Simulation summary

Calculations on ordered Mg₀.₂₅Zn₀.₂₅Hg₀.₅S in #121 with HISS yield a minimum optical phonon frequency ω_min at the Γ point (imaginary modes negative) of 39.66 cm⁻¹.